Computed values

| Compound | Symmetry | Case | Theory | Remark | Result | experiment |
|---|---|---|---|---|---|---|
| TiMoRu2 | P4/mmm | +1.6% (100) biaxial strain | PBEsol | doubtful: the average over energy may be far from the value at the Fermi level itself, and can even change the other way | D(E) averaged from about 0.2 eV below to about 0.2 eV above E_F 0.768 states/eV per atom | - |
| Kr (krypton) | Fm-3m | - | HSE06+D3 | - | calculated band gap 8.65 eV | Kr (solid, Fm-3m): band gap = 11.61 eV |